crystal & case & theory & remark & result \\
\hline
gas-phase reaction Te(OMe)2 + NH3 → Te(NH2)(OMe) + MeOH & - & transition-state theory on r2SCAN-D4//PBE0-D3(BJ) & not checked against measurements; the barrier from the reactants' complex may be much higher & log10 of the rate per molecule in s⁻¹ under 100 Pa of the co-reactant (200 °C) -4.4; log10 of the rate per molecule in s⁻¹ under 100 Pa of the co-reactant (300 °C) -3.2; log10 of the rate per molecule in s⁻¹ under 100 Pa of the co-reactant (400 °C) -2.4 \\
elementary step cyclo[CCCH2CHCHCHCH2CH]* → cyclo[CCCH2CHCHCCH2CH]* + H* on the Rh(211) surface & - & rev-vdW-DF2 & this method missed its lab check & activation barrier from the adsorbed reactant 0.96 eV \\
gas-phase reaction HN(CH3)2 + Si(OCH3)(OSiH3)3 → CH3OH + Si(OSiH3)3(N(CH3)2) & second reactant: a molecular model of a methoxy group; surface modeled: silica & transition-state theory with Eckart tunneling on PW6B95-D3(BJ)//ωB97X-D3(BJ) & not checked against measurements & log10 of the rate constant in cm³ molecule⁻¹ s⁻¹ (100 °C, high-pressure limit) -30.1; log10 of the rate constant in cm³ molecule⁻¹ s⁻¹ (200 °C, high-pressure limit) -27.4; log10 of the rate constant in cm³ molecule⁻¹ s⁻¹ (300 °C, high-pressure limit) -25.5; log10 of the rate constant in cm³ molecule⁻¹ s⁻¹ (400 °C, high-pressure limit) -24.2 \\
gas-phase reaction BMe2(hfac) → BMe2 + hfac & hfac: hexafluoroacetylacetonato & ωB97M-V//PBE0-D3(BJ) & not checked against measurements & bond dissociation enthalpy at 298 K 554.0 kJ/mol; Gibbs energy of reaction at 298 K and 1 bar 485 kJ/mol; Gibbs energy of reaction at 500 K and 1 bar 439 kJ/mol; Gibbs energy of reaction at 700 K and 1 bar 392 kJ/mol \\
amorphous ternary oxide containing gallium and zinc in a mole ratio of 1 to 5 & Zn atom (bonded to 4 O; 3.09 Å from the defect) at interstitial H (charge -1; as a hydroxyl; nearest metals Ga at 2.4 Å, Zn at 2.5 Å, Zn at 2.5 Å, Zn at 2.6 Å and Zn at 3.0 Å) & LAK on r2SCAN geometries & such values missed their lab check; a learned potential made the glass; it may ionize in a larger cell; metals trap two of the electrons, and in HSE06 such forms are almost never as stable as charge +1; includes a lasting rearrangement of the glass; the sign means little, as η is near 1 & quadrupole coupling C_Q of ⁶⁷Zn -20.9 MHz \\
amorphous InGaZnO4 cooled from the melt at 3 K/ps & O atom (bonded to 1 In, 1 Ga and 2 Zn at 1.89 to 2.23 Å), melt-quench model no. 1, without defects & r2SCAN with semicore states & such values missed their lab check; a learned potential made the glass & quadrupole coupling C_Q of ¹⁷O -2.03 MHz \\
amorphous InGaZnO_x (In/Ga/Zn molar ratio 4/2/3) & O atom (bonded to 1 In and 2 Zn; to 2 In and 2 Zn without the defect; 1.88 Å from the defect) at interstitial H (charge -1; as a hydroxyl; nearest metals Zn at 2.5 Å, In at 2.5 Å, In at 2.5 Å, In at 2.7 Å and Zn at 2.9 Å) & LAK on r2SCAN geometries & such values missed their lab check; a learned potential made the glass; it may ionize in a larger cell; metals trap two of the electrons, and in HSE06 such forms are almost never as stable as charge +1 & quadrupole coupling C_Q of ¹⁷O -1.89 MHz \\
native oxide of tungsten, modeled as amorphous WO3 with 4.1 OH per nm² & reaction C4H9S* + H2 → BuSH + H* at a full inhibitor layer of butanethiol (bound by BuSH + OH* → C4H9S* + H2O; 4.1 per nm²), supercell area of 1.46 nm² & optB88-vdW//r2SCAN+rVV10 & r2SCAN+rVV10 missed its lab check on layers' densities and losses; one patch of a glass that a learned potential made & transition-state energy (relative to the separated reactants) 1.45 eV; largest barrier from a minimum on the path itself 1.46 eV; reaction energy (from the separated reactants to the adsorbed products) 0.81 eV; reaction energy (from the separated reactants to the separated products) 1.53 eV; desorption energy of the gaseous product 0.72 eV \\